Calculated properties

[DFT-HSE06] cubic Y2O3 (space group Ia-3, No. 206), V_O–V_Y, charge -2, spin 1/2, on the Y site with 6 O at a mean 2.28 Å, about C1 symmetry, nucleus: O with 4 Y at 2.22 to 2.34 Å, 4.29 Å from the atom with the most spin: principal ¹⁷O hyperfine value (smallest in size) = -8.18 MHz, principal ¹⁷O hyperfine value (middle in size) = -8.57 MHz, principal ¹⁷O hyperfine value (largest in size) = -15.8 MHz, core-polarization part of the isotropic ¹⁷O hyperfine coupling = 1.68 MHz
[DFT-HSE06] o-HfO2 (space group Pca21, No. 29), F_O–La_Hf, charge +1, spin 1/2, on the O site with 3 Hf at a mean 2.10 Å, about C1 symmetry, nucleus: O with 3 Hf at 2.03 to 2.14 Å, 4.54 Å from the atom with the most spin (remark: a lower, rearranged state exists; the electron may be partly the host's own): principal ¹⁷O hyperfine value (smallest in size) = 0.54 MHz, principal ¹⁷O hyperfine value (middle in size) = 0.62 MHz, principal ¹⁷O hyperfine value (largest in size) = -9.59 MHz, core-polarization part of the isotropic ¹⁷O hyperfine coupling = 2.76 MHz